Calculated properties

| formula | method | E_rel (start = 0) [eV] |
|---|---|---|
| Si: silicon with 1 C, 1 P and 1 H added, and 1 Si removed, in charge state +2, structure 6e0808 | PBEsol | 0.00 |